Calculated properties

1. rhombohedral La2PtSe (R-3m, No. 166), Se-site Cl, sublattice concentration 1/7: r2SCAN+SOC (remark: doubtful: it includes the strain energy of another functional's geometry) ΔE_sub 0.2 eV
2. orthorhombic BaCa2ZnSe4 (Cmcm, No. 63), neutral Zn vacancy, periodic cell with 32 atoms: HSE06 theoretical widest gap in the density of states around EF 2.526 eV, theoretical E_gap (HOMO-LUMO) 0.000 eV
3. orthorhombic Sr2MnPt7P3 (F222, No. 22): PBEsol+DMFT largest long-lived d-shell local moment in the paramagnetic state 4.151 Bohr magnetons, largest instantaneous d-shell magnetic moment 4.223 Bohr magnetons
4. orthorhombic SnGe2 (Pmm2, No. 25), Sn-site Bi (site 2 of 4), sublattice concentration 1/8: r2SCAN+SOC (remark: doubtful: it includes the strain energy of another functional's geometry) ΔE_sub 0.9 eV
5. trigonal ordered Ga0.75Al0.25As (P3m1, No. 156), neutral Ga vacancy (site 1 of 6), periodic cell with 48 atoms: r2SCAN average outward movement of the atoms coordinating the defect site -0.132 Å, max. displacement of host atoms 0.169 Å
6. tetragonal ordered In0.2Al0.8Sb (I-4m2, No. 119), neutral Sb vacancy (site 3 of 3), supercell size: 30 atoms, reference: pure elements: SOGGA (remark: doubtful: it includes the strain energy of another functional's geometry) formation enthalpy 3.4 eV
7. orthorhombic ZrSeS (Imma, No. 74): PBEsol Debye temperature from elastic constants 266.8 K
8. Ti5Te (Cmmm), (100) surface, 8.1 Å film: HSE03 (remark: doubtful: it includes the strain energy of another functional's geometry) surface energy σ 1.6 J m⁻²